Task: estimate the r²SCAN+rVV10 result for fluorinated rutile SnO2(110) (4.7 terminal F/nm², 4.7 bridging F/nm²) after replacement of 1.6 O/nm² with 2 F each (1.29 nm² cell) (remark: a rebuilt layer, which a real surface needn't reach; from a provisional projection; sensitive to the slab's thickness).
Answer: arithmetic mean of the F-Sn ICOHP over added F atoms bonded to 2 Sn -3.52 eV and mean ICOBI per F–Sn bond, added F with 2 Sn neighbors 0.33